Simulation summary

r2SCAN+rVV10 gives Cs2MgI2Cl2 (space group I4/mmm) a total magnetic moment per atom of 0.00 μB per atom. r2SCAN+rVV10 predicts that Ba2BiI (space group R-3m) has a maximum eigenvalue of the hole effective-mass tensor of 2.48 m₀, a splitting between the top two valence bands at the VBM of 0.00 eV, a closest approach in energy of the next band to the lowest conduction band in the vicinity of the CBM of 1.75 eV and a minimum VB1–VB2 splitting over states near the VBM of 0.00 eV.